First-principles data

Task: estimate the r²SCAN+rVV10 and r²SCAN result for Bi3InSe6 (space group No. 36) (remark: signs depend on the cell's orientation).
Answer: piezoelectric coefficient e15 -2.33 C/m2, piezoelectric coefficient e24 1.21 C/m2, piezoelectric coefficient e31 -1.06 C/m2, piezoelectric coefficient e32 -0.68 C/m2 and piezoelectric coefficient e33 1.76 C/m2

Task: estimate the r²SCAN result for MgIn2HfO6 (space group No. 146) (remark: signs depend on the cell's orientation).
Answer: piezoelectric coefficient e11 -0.14 C/m2, piezoelectric coefficient e14 0.26 C/m2, piezoelectric coefficient e15 -0.29 C/m2, piezoelectric coefficient e22 -0.02 C/m2, piezoelectric coefficient e31 -0.16 C/m2 and piezoelectric coefficient e33 -0.79 C/m2

Task: estimate the r²SCAN result for NaClO3 (space group P213) (remark: signs depend on the cell's orientation).
Answer: piezoelectric coefficient e14 -0.01 C/m2

Q: What does r²SCAN give for KHC4O4Cl2 (space group P1) (remark: signs depend on the cell's orientation)?
A: The piezoelectric coefficient e11 is 0.04 C/m2, the piezoelectric coefficient e12 is 0.01 C/m2, the piezoelectric coefficient e13 is 0.01 C/m2, the piezoelectric coefficient e14 is 0.00 C/m2, the piezoelectric coefficient e15 is -0.11 C/m2 and the piezoelectric coefficient e16 is 0.00 C/m2.

Task: estimate the r²SCAN result for Ba2(NO3)(OH)3 (space group P-62m) (remark: signs depend on the cell's orientation).
Answer: piezoelectric coefficient e11 -0.20 C/m2

Task: estimate the r²SCAN result for LaSnF7 (space group P21) (remark: signs depend on the cell's orientation).
Answer: piezoelectric coefficient e14 0.03 C/m2, piezoelectric coefficient e16 -0.11 C/m2, piezoelectric coefficient e21 -0.21 C/m2, piezoelectric coefficient e22 -0.32 C/m2, piezoelectric coefficient e23 -0.13 C/m2 and piezoelectric coefficient e25 -0.04 C/m2

Task: estimate the r²SCAN result for ordered Mg0.75Zn0.25O (space group No. 8) (remark: signs depend on the cell's orientation).
Answer: piezoelectric coefficient e11 -0.83 C/m2, piezoelectric coefficient e12 0.58 C/m2, piezoelectric coefficient e13 -0.07 C/m2, piezoelectric coefficient e15 -0.98 C/m2, piezoelectric coefficient e24 0.21 C/m2 and piezoelectric coefficient e26 0.36 C/m2

Task: estimate the r²SCAN result for KSr(BH4)3 (space group Pna21) (remark: signs depend on the cell's orientation).
Answer: piezoelectric coefficient e15 -0.02 C/m2, piezoelectric coefficient e24 0.04 C/m2, piezoelectric coefficient e31 0.01 C/m2, piezoelectric coefficient e32 0.08 C/m2 and piezoelectric coefficient e33 0.09 C/m2

Q: What does r²SCAN give for rhombohedral KIO3 (space group R3m) (remark: signs depend on the cell's orientation)?
A: The piezoelectric coefficient e15 is -0.97 C/m2, the piezoelectric coefficient e22 is 0.05 C/m2, the piezoelectric coefficient e31 is -0.62 C/m2 and the piezoelectric coefficient e33 is -1.46 C/m2.

Q: What does r²SCAN give for Cd2OS (space group Cm) (remark: signs depend on the cell's orientation)?
A: The piezoelectric coefficient e11 is 0.51 C/m2, the piezoelectric coefficient e12 is -0.36 C/m2, the piezoelectric coefficient e13 is -0.44 C/m2, the piezoelectric coefficient e15 is 0.23 C/m2, the piezoelectric coefficient e24 is -0.57 C/m2 and the piezoelectric coefficient e26 is -0.26 C/m2.

Q: What does r²SCAN+rVV10 and r²SCAN give for ordered BiSbTe1.5Se1.5 (space group No. 160) (remark: signs depend on the cell's orientation)?
A: The piezoelectric coefficient e15 is 0.30 C/m2, the piezoelectric coefficient e22 is 0.10 C/m2, the piezoelectric coefficient e31 is 0.10 C/m2 and the piezoelectric coefficient e33 is 0.42 C/m2.

Q: What does r²SCAN give for Pb3ZrTi2O9 (space group No. 8) (remark: signs depend on the cell's orientation)?
A: The piezoelectric coefficient e31 is -3.67 C/m2, the piezoelectric coefficient e32 is -1.44 C/m2, the piezoelectric coefficient e33 is 3.26 C/m2 and the piezoelectric coefficient e35 is -6.25 C/m2.

Q: What does r²SCAN+rVV10 and r²SCAN give for Ag3NbSe4 (space group No. 215) (remark: signs depend on the cell's orientation)?
A: The piezoelectric coefficient e14 is -0.07 C/m2.

Task: estimate the r²SCAN result for ordered BeSnAs0.5P1.5 (space group No. 5) (remark: signs depend on the cell's orientation).
Answer: piezoelectric coefficient e14 -0.02 C/m2, piezoelectric coefficient e16 0.04 C/m2, piezoelectric coefficient e21 0.01 C/m2, piezoelectric coefficient e22 -0.03 C/m2, piezoelectric coefficient e23 -0.08 C/m2 and piezoelectric coefficient e25 -0.03 C/m2

Task: estimate the r²SCAN+rVV10 and r²SCAN result for Ba(AsF6)2 (space group P1) (remark: signs depend on the cell's orientation).
Answer: piezoelectric coefficient e31 0.02 C/m2, piezoelectric coefficient e32 -0.01 C/m2, piezoelectric coefficient e33 0.03 C/m2, piezoelectric coefficient e34 0.00 C/m2, piezoelectric coefficient e35 -0.03 C/m2 and piezoelectric coefficient e36 0.00 C/m2

Q: What does r²SCAN+rVV10 and r²SCAN give for SrCaMgSbAs (space group No. 36) (remark: signs depend on the cell's orientation)?
A: The piezoelectric coefficient e15 is 0.13 C/m2, the piezoelectric coefficient e24 is 0.22 C/m2, the piezoelectric coefficient e31 is -0.11 C/m2, the piezoelectric coefficient e32 is 0.25 C/m2 and the piezoelectric coefficient e33 is -0.06 C/m2.

Q: What does r²SCAN+U and HSE06 give for GaCrSbO6 (space group No. 102) (remark: signs depend on the cell's orientation)?
A: The piezoelectric coefficient e15 is 0.21 C/m2, the piezoelectric coefficient e31 is 0.06 C/m2 and the piezoelectric coefficient e33 is -0.05 C/m2.

Q: What does PBEsol+U give for LiEuPSe4 (space group No. 40) (remark: signs depend on the cell's orientation)?
A: The piezoelectric coefficient e15 is 0.41 C/m2, the piezoelectric coefficient e24 is -0.30 C/m2, the piezoelectric coefficient e31 is 0.70 C/m2, the piezoelectric coefficient e32 is -0.57 C/m2 and the piezoelectric coefficient e33 is -0.12 C/m2.

Q: What does r²SCAN give for luzonite-type In0.25Ga0.75P (remark: signs depend on the cell's orientation)?
A: The piezoelectric coefficient e14 is -0.11 C/m2.

Q: What does r²SCAN+U and HSE06 give for melilite-type Ba2CoGe2O7 (remark: signs depend on the cell's orientation)?
A: The piezoelectric coefficient e14 is 0.15 C/m2 and the piezoelectric coefficient e36 is -0.03 C/m2.

Q: What does r²SCAN give for Zn4B6O12S (space group I-43m) (remark: signs depend on the cell's orientation)?
A: The piezoelectric coefficient e14 is -0.06 C/m2.

Q: What does r²SCAN and HSE06 give for Nd3MnAlS7 (space group No. 173) (remark: signs depend on the cell's orientation)?
A: The piezoelectric coefficient e14 is -0.04 C/m2, the piezoelectric coefficient e15 is 0.06 C/m2, the piezoelectric coefficient e31 is 0.07 C/m2 and the piezoelectric coefficient e33 is -1.60 C/m2.

Task: estimate the r²SCAN+U and HSE06 result for La3Mo2O10 (space group No. 1) (remark: signs depend on the cell's orientation).
Answer: piezoelectric coefficient e31 -0.42 C/m2, piezoelectric coefficient e32 -0.16 C/m2, piezoelectric coefficient e33 0.04 C/m2, piezoelectric coefficient e34 0.25 C/m2, piezoelectric coefficient e35 -0.32 C/m2 and piezoelectric coefficient e36 0.27 C/m2

Q: What does r²SCAN give for Cd3O2S (space group No. 9) (remark: signs depend on the cell's orientation)?
A: The piezoelectric coefficient e31 is 0.40 C/m2, the piezoelectric coefficient e32 is 0.42 C/m2, the piezoelectric coefficient e33 is -0.82 C/m2 and the piezoelectric coefficient e35 is -0.02 C/m2.

Q: What does r²SCAN give for Na2Ga2GeS6 (space group No. 43) (remark: signs depend on the cell's orientation)?
A: The piezoelectric coefficient e15 is 0.16 C/m2, the piezoelectric coefficient e24 is -0.65 C/m2, the piezoelectric coefficient e31 is 0.04 C/m2, the piezoelectric coefficient e32 is -0.15 C/m2 and the piezoelectric coefficient e33 is 0.10 C/m2.

Task: estimate the r²SCAN result for CaBiO3 (space group R3) (remark: signs depend on the cell's orientation).
Answer: piezoelectric coefficient e11 -0.66 C/m2, piezoelectric coefficient e14 -0.15 C/m2, piezoelectric coefficient e15 0.42 C/m2, piezoelectric coefficient e22 -0.26 C/m2, piezoelectric coefficient e31 1.01 C/m2 and piezoelectric coefficient e33 0.80 C/m2

Q: What does r²SCAN give for MgZn2S3 (space group Imm2) (remark: signs depend on the cell's orientation)?
A: The piezoelectric coefficient e15 is -0.22 C/m2, the piezoelectric coefficient e24 is 0.20 C/m2, the piezoelectric coefficient e31 is -0.16 C/m2, the piezoelectric coefficient e32 is 0.19 C/m2 and the piezoelectric coefficient e33 is -0.01 C/m2.

Task: estimate the r²SCAN result for MgGaAlO4 (space group No. 91) (remark: signs depend on the cell's orientation).
Answer: piezoelectric coefficient e14 -0.01 C/m2

Task: estimate the r²SCAN result for Sr4Zr4O11 (space group No. 1) (remark: signs depend on the cell's orientation).
Answer: piezoelectric coefficient e31 -0.26 C/m2, piezoelectric coefficient e32 0.13 C/m2, piezoelectric coefficient e33 -1.70 C/m2, piezoelectric coefficient e34 -0.06 C/m2, piezoelectric coefficient e35 0.00 C/m2 and piezoelectric coefficient e36 -0.15 C/m2

Task: estimate the r²SCAN result for Ca3Si9B36C (space group No. 160) (remark: signs depend on the cell's orientation).
Answer: piezoelectric coefficient e15 -0.01 C/m2, piezoelectric coefficient e22 0.00 C/m2, piezoelectric coefficient e31 0.00 C/m2 and piezoelectric coefficient e33 -0.01 C/m2

Q: What does r²SCAN+U and HSE06 give for CaLaCrSnO6 (space group No. 7) (remark: signs depend on the cell's orientation)?
A: The piezoelectric coefficient e31 is 0.05 C/m2, the piezoelectric coefficient e32 is 0.01 C/m2, the piezoelectric coefficient e33 is 0.02 C/m2 and the piezoelectric coefficient e35 is 0.11 C/m2.

Q: What does r²SCAN give for AgCuGa2O4 (space group No. 187) (remark: signs depend on the cell's orientation)?
A: The piezoelectric coefficient e22 is 0.01 C/m2.